{"formula": "near-interfacial V_O in an amorphous HfO2/InGa3Zn2O8 bilayer, both layers amorphous", "case": "5.0 Å into the amorphous InGa3Zn2O8 from interface 1, at a site bonded to 2 Ga + 1 Zn", "xc": "hybrid DFT (HSE06)", "remark": "one site in one model; this method missed its lab check", "isotropic Ga-69 hyperfine coupling of the atom with the most spin (charge state +1) [MHz]": 2762.3}
{"formula": "N-vacancy defect near the interface between SiO2 and GaN(1-100)", "case": "4.4 Å into the GaN from interface 2, at a site bonded to 4 Ga", "xc": "hybrid DFT (HSE06)", "remark": "one site in one model; this method missed its lab check", "isotropic Ga-69 hyperfine coupling of the atom with the most spin (charge state 0) [MHz]": 937.6}